Simulation summary

amorphous In-Ga-Zn oxide (In:Ga:Zn = 3:1:2), Ga atom (bonded to 4 O; 3.06 Å from the defect) at interstitial H (charge +1; as a hydroxyl; nearest metals Zn at 2.2 Å, Ga at 2.5 Å, Ga at 2.8 Å, Zn at 2.8 Å and In at 3.0 Å)
functional: HSE06 on r2SCAN geometries
remark: such values missed their lab check; a learned potential made the glass; the sign means little, as η is near 1
⁷¹Ga quadrupolar coupling constant C_Q: -11.2 MHz

gas-phase reaction WCl5(NH2) → WCl5 + NH2
functional: a collision-limit estimate on ωB97M-V//PBE0-D3(BJ)
remark: not checked against measurements; spin-orbit coupling is treated only roughly
log10 of an upper bound on the high-pressure rate constant in s⁻¹ at 200 °C: -3.9
log10 of an upper bound on the high-pressure rate constant in s⁻¹ at 300 °C: 0.0
log10 of an upper bound on the high-pressure rate constant in s⁻¹ at 400 °C: 2.7

clean C54-TiSi2(001), full inhibitor layer of butylphosphonic acid (bound by BuPO3H2 → PC4H10O3* + H*), 1.57 nm² cell, 3.8 molecules per nm²
functional: r2SCAN+rVV10
remark: sensitive to the site; some protons have moved; the slab has a lower form
work function: 3.43 eV

monoclinic (P21/c) Hf0.5Zr0.5O2 with Al on 6.25% of the cation sites and compensating vacancies on 1.56% of the O sites, clamped to the polar phase's (001) plane at 0% biaxial strain, in its own lowest orientation, one quasi-random Hf15Zr15Al2O63 cell
functional: DFT (LDA)
remark: not checked against measurements
tr(ε^S)/3 (static, relative): 18.1
out-of-plane static permittivity at fixed strain, long axis along the film normal and twofold axis in plane: 15.4
average high-frequency dielectric constant ε∞: 5.05
minimum principal value of the static relative permittivity tensor at fixed strain: 15.1
ε2^S (static, ε1^S ≤ ε2^S ≤ ε3^S, principal values): 19.3
largest eigenvalue of the static dielectric tensor at fixed strain: 20.1

a-In–Ga–Zn–O with cation ratio In:Ga:Zn = 1:3:2, metal atom (of those within 4 Å) whose 1s level changes most at an O vacancy (charge +2)
functional: LAK ΔSCF on r2SCAN geometries
remark: not checked against measurements; a learned potential made the glass; without the cell's charged background, about 0.2 eV higher per unit of positive charge; some sites include a lasting rearrangement of the glass
Ga 2p BE shift vs. the defect-free film's Ga mean (average of 7 Ga sites): 0.68 eV
lower end of the range of Ga 2p binding-energy shifts ΔEb at 7 Ga sites (zero at the Ga mean of the film without defects): 0.39 eV
highest gallium 2p binding-energy shift among the 7 sites occupied by gallium, with that element's mean in the defect-free film taken as zero: 0.89 eV

CFC(O)O adsorbed on Rh(211)
functional: rev-vdW-DF2
shortest O–Rh bond length between adsorbate and surface: 2.09 Å
shortest C–Rh bond length between adsorbate and surface: 2.01 Å
length of the longest O-C bond within the adsorbed species: 1.28 Å
internal C-C bond length of the adsorbate: 1.52 Å
carbon–fluorine bond length in the adsorbate: 1.38 Å

an intermediate of the gas-phase ligand exchange SiCl4 + AlH3 → SiHCl3 + AlH2Cl, singlet, with both the old and the new bonds
functional: ωB97X-D3(BJ)
relative entropy at 298 K and 1 bar (vs. separated reactants): -131.6 J/(mol K)
r(Si–Al) for the extra bond linking the two reactants: 2.87 Å
Si-Al MBO (additional reactant–reactant bond): 0.17
net charge of the first reactant fragment from Hirshfeld population analysis: 0.00 e

dissociative electron attachment to gas-phase PBr3 yielding Br⁻ and PBr2
functional: r2SCAN-D4//ωB97X-D3(BJ)
remark: not checked against measurements
0 K thermochemical limit for the reaction: -0.76 eV

interstitial O at the Σ5 (310)[001] symmetric tilt grain boundary in L12 Al3Sc, 1.89 solute atoms per nm²
functional: DFT-r2SCAN
nearest-neighbour O–Al spacing (minimum): 1.80 Å
nearest-neighbour O–Sc spacing (minimum): 2.08 Å
GB expansion along the plane normal, referenced to the clean GB: 0.06 Å

diamond cubic Si (Fd-3m), Ta on Si's site, net spin 1 μB at charge 0 and 2 μB at charge -1
functional: DFT-r2SCAN
remark: such values missed their lab check
luminescence band width at 0 K for capture of an electron by the defect with charge 0: 0.06 eV
emission bandwidth at 0 K for hole capture by a center of charge -1: 0.06 eV

the gas-phase protolysis Ru(C2H5)Cp(CO)2 + HN(CH3)2 → Ru(N(CH3)2)Cp(CO)2 + C2H6
functional: ωB97X-D3(BJ)
entropy of reaction at 298 K and 1 bar: -23.9 J/(mol K)
zero-point energy difference (products minus reactants): -4.3 kJ/mol

the aqueous equilibrium [Ga(H2O)6]³⁺ + C3H2O4²⁻ ⇌ [Ga(C3H2O4)(H2O)4]⁺ + 2 H2O, ligand, in any protonation state: malonate
functional: ωB97M-V/C-PCM//B3LYP-D4 with no outer waters
remark: the same calculation in ωB97M-V/SMD missed its lab check
log10 of the complex formation constant at 25 °C: 38.4